PBE0-D3(BJ)//ωB97X-D3(BJ) gives the gas-phase reaction Ru(C2H5)Cp(CO)2 + SiH(NH2)3 → RuHCp(CO)2 + Si(NH2)3(CH2CH3) (second reactant: a molecular model of a hydride on nitride; surface modeled: silicon nitride) (remark: not checked against measurements; part of the path wasn't followed, so the barrier may be higher) a 298 K activation enthalpy for the singlet channel measured from the separated-reactant asymptote of 162.0 kJ/mol. CCSD(T)//PBE0-D3(BJ) predicts that the gas-phase reaction GaH2(OiPr) → GaH2(OH) + propene (remark: not checked against measurements) has an enthalpy of activation, ΔH‡, at T = 298 K for one step of 261.0 kJ/mol. r2SCAN-D4//ωB97M-V gives the gas-phase reaction Ni(dmap)2 + NH3 → Ni(NH2)(dmap) + Hdmap (dmap: 1-dimethylamino-2-propoxo) (remark: not checked against measurements; the saddle lies below the separated products; a ground state's spin is unsure; the products need a change of spin; the barrier from the reactants' complex may be much higher) a single-step enthalpy barrier at 298 K from separated reactants of 69.2 kJ/mol. ωB97M-V//PBE0-D3(BJ) predicts that the gas-phase reaction Hf(nPr)Cl3 → HfHCl3 + propene (remark: not checked against measurements; the saddle lies below the separated products) has an enthalpy of activation, ΔH‡, at T = 298 K for one step of 113.2 kJ/mol, a one-step activation free energy at 298 K and 1 bar of 117 kJ/mol, a one-step activation free energy at 500 K and 1 bar of 118 kJ/mol and a one-step activation free energy at 700 K and 1 bar of 119 kJ/mol. ωB97M-V//PBE0-D3(BJ) predicts that the gas-phase reaction Al(CH3CH(CH2)CH3)3 → AlH(CH3CH(CH2)CH3)2 + CH3C(CH2)CH3 (remark: this method missed its lab check on main-group barriers; the saddle lies below the separated products) has a ΔH‡ at 298 K for one step of 106.8 kJ/mol. PBE0-D3(BJ)//ωB97X-D3(BJ) predicts that the gas-phase reaction HfCpCl3 + Si(OH)3(Si(OH)3) → Hf(Si(OH)3)CpCl2 + SiCl(OH)3 (second reactant: a molecular model of an oxygen vacancy, which is an Si-Si bond; surface modeled: silica) (remark: not checked against measurements; the saddle lies below the separated products; another of the model's groups binds in the highest saddle, which may lie too low; a far lower saddle may exist) has a 298 K activation enthalpy for the singlet channel measured from the separated-reactant asymptote of 39.1 kJ/mol. ωB97M-V//PBE0-D3(BJ) gives the gas-phase reaction GeH3(OiPr) → GeH3(OH) + propene (remark: not checked against measurements) an enthalpy of activation, ΔH‡, at T = 298 K for one step of 255.1 kJ/mol, a one-step activation free energy at 298 K and 1 bar of 252 kJ/mol, a one-step activation free energy at 500 K and 1 bar of 251 kJ/mol and a one-step activation free energy at 700 K and 1 bar of 250 kJ/mol. ωB97M(2)//PBE0-D3(BJ) predicts that the gas-phase reaction Mo(NEtMe)5 → MoH(NEtMe)4 + MeN=CHMe (remark: not checked against measurements) has an enthalpy of activation, ΔH‡, at T = 298 K for one step of 111.9 kJ/mol.